DFT results

CaIr2GaSi (P4/nmm), (100) surface, 8.2 Å film by r²SCAN -> work function 4.1 eV